We ran DFT (r2SCAN) on tetragonal Rh-Pd compound Rh5Pd (space group P4/mmm) and found that its electronic density of states near the Fermi level (within about 0.2 eV) is 1.450 states/eV per atom.
When cubic francium rubidium manganese fluoride (FrRbMnF6) (space group F-43m) is calculated with HISS, the calculated band gap Eg is 6.51 eV.
We ran hybrid DFT (HSE06) on tetragonal V-Ir-Zn compound VIr2Zn (110) (space group P4/mmm) (3.9 Å slab) and found that its electron work function is 4.94 eV.
When Ge at the vanadium position in CsCl-type VRu (12.5% Ge doping) is calculated with DFT (r2SCAN), the a is 2.986 angstrom, the average bond length at the dopant site (8 nearest neighbors) is 2.564 angstrom and the relative change in volume per atom is -0.055 %.
We ran hybrid DFT (HSE06) on tetragonal Ti-Mo compound Ti2Mo (001) (space group I4/mmm) (14.1 Å slab) and found that its calculated band gap Eg is 0.00 eV.
We ran DFT (r2SCAN) on LaZn2GaAl (space group Imm2) and found that its average volume per atom is 19.6 A^3/atom.
When Mn at the Cu position in tetragonal barium copper oxide (BaCu2O2) (space group I4_1/amd) (substituted fraction x = 1/12) is calculated with hybrid DFT (HSE06), the substitution energy is -0.20 eV.
We ran DFT (PBEsol) on B at the C position (next to 4 Hf and 2 Zr) in monoclinic ordered Hf0.4Zr0.6C (space group C2/m) (substituted fraction x = 1/15) and found that its substitution energy is 1.10 eV.
We ran TPSSh on tetragonal lithium barium bismuth antimonide (Li4Ba4Bi3Sb) (space group I4mm) and found that its calculated band gap Eg is 0.68 eV.
We ran hybrid DFT (HSE06) on the (110) surface of HgZnSSe (space group P2221) (16.3 Å film) and found that its calculated band gap Eg is 1.73 eV.
When Fe at the Mn position in tetragonal Ta-Nb-Mo-Mn compound TaNbMoMn (space group P4mm) (substituted fraction x = 1/8) is calculated with mBEEF, the electronic density of states near the Fermi level (within about 0.4 eV) is 0.630 states/eV per atom.
We ran DFT (PBEsol) on SrZnGa2Sn (space group Imm2) and found that its electronic density of states near the Fermi level (within about 0.2 eV) is 0.202 states/eV per atom, its isotropic shear modulus μ (Hill approximation) is 22.07 GPa, its modulus of elasticity (Hill average) is 58.22 GPa, its isotropic Poisson ratio (VRH) is 0.319, its polycrystalline longitudinal elastic wave velocity vl is 3.672 km/s and its transverse wave speed cT in a polycrystalline solid is 1.894 km/s.
When tetragonal cesium aluminum telluride (CsAlTe2) (space group I4/mcm) is calculated with DFT (r2SCAN), the a is 9.224 angstrom and the lattice constant c is 7.155 angstrom.
We ran DFT (PBEsol) on Cl substituting for O (next to 1 Ge and 1 Si) in GeSiN2O (space group Pc) (1 in 8) and found that its total spin moment ms of the cell is 1 Bohr magnetons and its largest local spin magnetic moment μ_spin is 0.181 Bohr magnetons.
When a (100)-oriented surface of orthorhombic triuranium octoxide (U3O8) (space group Cmmm) (3.5 Å slab) is calculated with hybrid DFT (HSE06) (remark: doubtful), the EA is 4.70 eV.
When orthorhombic V-Au compound V2Au (space group Fmmm) is calculated with PET-OMat-S (machine-learned potential), the average volume per atom is 14.9 A^3/atom.